DFT results

At the r2SCAN on r2SCAN+rVV10 geometries level, a surface Ni atom (bonded to H, 6 Al and 4 Ni, and to Si of the adsorbate; level with the adsorbate-free surface's top heavy atom) beside reacted SiH3Cl (split into SiH3 (on Ni) and Cl (on Al and Ni)) on clean NiAl(110) surface (areal coverage of 1.08 per square nanometer) (remark: other products may be lower) shows a net Bader charge of the nickel atom in the ground state of -1.24 e and a final-state Bader charge of Ni, including the core-hole charge of -0.49 e.